Calculated properties

ScTeSe [Cm]
functional: HSE06 hybrid DFT
calculated band gap: 0.46 eV

NaAgS [#187]
functional: HSE06 hybrid DFT
calculated band gap: 0.68 eV

half-Heusler VFeSb, +0.5% axial strain in the [001] direction
functional: r2SCAN meta-GGA
calculated band gap: 0.59 eV

germanium dichloride [#19]
functional: rVV10
calculated band gap: 2.47 eV

LiNbO2 [P63/mmc], +3% uniaxial strain along [11-20]
functional: AM05
calculated band gap: 1.33 eV

BaAgBiSe$_{3}$ [#11]
functional: r2SCANh
calculated band gap: 1.64 eV

BiN$_{2}$F$_{5}$ [#71]
functional: HSE06+D3(BJ)
calculated band gap: 4.68 eV

HfNbCGa [#186], using the HfNbCSn cell parameters
functional: DFT-LDA
calculated band gap: 0.00 eV